Simulation summary

Within r2SCAN+rVV10, Br₂CeGdO₂ (#99) is found to have a m_n* parallel to the (001) plane of 1.6 m0 and an electron effective mass along c of 39 m0.